First-principles data

AlSe, two-dimensional crystal, uniaxial strain of +1.5% parallel to the shortest primitive vector, no Poisson relaxation by DFT-LDA => VBM depth below vacuum 5.15 eV
BiInSe3, sheet, +3.6% uniaxial strain in its plane, at right angles to a shortest lattice vector by DFT (PBEsol) => VBM depth below vacuum 5.73 eV
HfS₄Zr, two-dimensional crystal, uniaxial strain ε_xx = +0.8%, x ∥ shortest lattice vector by DFT-LDA => VBM depth below vacuum 6.51 eV
PtTe₂, two-dimensional crystal by DFT (PBEsol) => VBM depth below vacuum 4.76 eV
PdTe2, sheet by HSE06@PBE => VBM depth below vacuum 5.66 eV
InSe, sheet by DFT-LDA => VBM depth below vacuum 5.61 eV
TaInPCl, sheet, +3% biaxial strain in its plane by DFT-LDA (remark: doubtful) => VBM depth below vacuum 4.33 eV
MoTe₄W, two-dimensional crystal, biaxially strained in plane by +1.6% by RPBE (remark: doubtful: the k-points may have missed a band edge, or a crossing of bands) => VBM depth below vacuum 4.82 eV
GaIn₃SSe₃, two-dimensional crystal, biaxially strained in plane by +1.2% by DFT-LDA => VBM depth below vacuum 6.15 eV
GaSe, sheet by revTPSS => VBM depth below vacuum 5.93 eV
GaS₂Tl, two-dimensional crystal, biaxially strained in plane by +1% by DFT (PBEsol) (remark: doubtful) => VBM depth below vacuum 6.59 eV
ClOV, two-dimensional crystal, biaxially strained in plane by -2% by r2SCAN meta-GGA => VBM depth below vacuum 5.68 eV
GePb₃Se₄, two-dimensional crystal by HSE06@PBE (remark: doubtful) => VBM depth below vacuum 4.24 eV
HfZrSn4S12, sheet by DFT (PBE) => VBM depth below vacuum 6.66 eV
S₄SnZr, two-dimensional crystal by AM05 => VBM depth below vacuum 6.44 eV
InSb₃Se₆, two-dimensional crystal by PBE+D3(BJ) (remark: doubtful) => VBM depth below vacuum 5.24 eV